Crystal  Space group  System  Functional  Conduction band minimum below the vacuum level [eV]
Cd5S2Se3  Imm2  (100) surface, 4.2 Å film  LDA  3.99